Calculated properties

rhombohedral TiBaO3, P at an interstitial site (P_{i}), with the pure elements as reservoirs; HSE06 (remark: a lower state may be missing; an unsure finite-size correction; not checked against measurements); formation energy in the +5 charge state with the Fermi level at the valence band maximum -9.00 eV
AlInP2 (space group P-4m2), Ce dopant on an In site (Ce_{In}), in the growth that favours it most, with chemical potentials relative to the elements of -3.47 eV for Ce and -0.66 eV for In; r2SCAN with HSE06 band edges (remark: not checked against measurements); formation energy in the +1 charge state with the Fermi level at the valence band maximum 1.95 eV; formation energy in the 0 charge state with the Fermi level at the valence band maximum 2.31 eV; formation energy in the -2 charge state with the Fermi level at the valence band maximum 7.70 eV; formation energy with the Fermi level at midgap 2.31 eV
ZnMgSe2 (space group P-4m2), Al at an interstitial site (Al_{i}), an ordered alloy, in the growth that favours it most, with chemical potentials relative to the elements of -0.1 eV for Al; r2SCAN+rVV10 with HSE06 band edges (remark: a lower state may be missing; not checked against measurements); formation energy in the +1 charge state with the Fermi level at the valence band maximum 1.25 eV; formation energy in the 0 charge state with the Fermi level at the valence band maximum 3.66 eV; formation energy in the -1 charge state with the Fermi level at the valence band maximum 6.41 eV; formation energy in the -2 charge state with the Fermi level at the valence band maximum 9.70 eV; formation energy in the -3 charge state with the Fermi level at the valence band maximum 13.28 eV
CuAu-I AlGaAs2, Pd dopant on a Ga site (Pd_{Ga}), an ordered alloy, in the growth that favours it most, with chemical potentials relative to the elements of -0.75 eV for Pd and -0.76 eV for Ga; r2SCAN with HSE06 band edges (remark: the defect may not keep this charge in a larger cell; not checked against measurements); formation energy in the +3 charge state with the Fermi level at the valence band maximum 2.90 eV; formation energy in the +2 charge state with the Fermi level at the valence band maximum 2.44 eV